Ru<sub>8</sub>B<sub>7</sub>P (Pmm2, No. 25) was studied in r²SCAN, where its energy above competing phases equals 31 meV/atom and its states at Fermi level equals 0.30 per eV per atom.
Ti<sub>9</sub>S<sub>10</sub> (P-6m2, No. 187) was studied in PBE, where its energy above competing phases equals 53 meV/atom, its cohesive energy equals 5.55 eV/atom and its states at Fermi level equals 0.40 per eV per atom.
Within r²SCAN, BaZnGa (Pmma, No. 51) is found to have an energy above competing phases of 39 meV/atom.
Within r²SCAN, NaMoSi<sub>2</sub>O<sub>6</sub> (C2/c, No. 15) is found to have an energy above competing phases of 16 meV/atom.